Simulation summary

Within DFT (r2SCAN), tetragonal Sc-Pd-In compound Sc2Pd2In (P4/mbm, #127) is found to have an imaginary part of the interband dielectric function at 3 eV of 11 and an imaginary part of the interband dielectric function at 5 eV of 9.3. Within DFT (r2SCAN), monoclinic Sc6GaSe3S2 (C2/m, #12) is found to have an imaginary part of the interband dielectric function at 3 eV of 4.7 and an imaginary part of the interband dielectric function at 5 eV of 7.1. monoclinic Sr-Ag-Ga compound SrAg3Ga2 (C2/m, #12) was studied in DFT (r2SCAN), where its imaginary part of the interband dielectric function at 0.5 eV equals 80, its imaginary part of the interband dielectric function at 0.75 eV equals 53, its imaginary part of the interband dielectric function at 1 eV equals 50, its imaginary part of the interband dielectric function at 1.25 eV equals 34, its imaginary part of the interband dielectric function at 1.5 eV equals 20 and its imaginary part of the interband dielectric function at 2 eV equals 10. Within DFT (r2SCAN), monoclinic Zr-Cu-In compound Zr4Cu2In5 (P2/m, #10) is found to have an imaginary part of the interband dielectric function at 0.5 eV of 55, an imaginary part of the interband dielectric function at 0.75 eV of 32, an imaginary part of the interband dielectric function at 1 eV of 25, an imaginary part of the interband dielectric function at 1.25 eV of 24, an imaginary part of the interband dielectric function at 1.5 eV of 25 and an imaginary part of the interband dielectric function at 2 eV of 23. Ag2AsS2 (C2/m) was studied in DFT (r2SCAN), where its imaginary part of the interband dielectric function at 3 eV equals 5.7 and its imaginary part of the interband dielectric function at 5 eV equals 5.8. Within DFT (r2SCAN), MgPd14Al (P4/mmm) is found to have an imaginary part of the interband dielectric function at 3 eV of 10 and an imaginary part of the interband dielectric function at 5 eV of 5.3. Within DFT (r2SCAN), Cu2Au3Al (Cmmm) is found to have an imaginary part of the interband dielectric function at 3 eV of 9.9 and an imaginary part of the interband dielectric function at 5 eV of 4.8. Within DFT (r2SCAN), Ca4ScSn3 (I4/mcm) is found to have an imaginary part of the interband dielectric function at 0.5 eV of 1.2, an imaginary part of the interband dielectric function at 0.75 eV of 3.2, an imaginary part of the interband dielectric function at 1 eV of 6.6, an imaginary part of the interband dielectric function at 1.25 eV of 13, an imaginary part of the interband dielectric function at 1.5 eV of 16 and an imaginary part of the interband dielectric function at 2 eV of 18.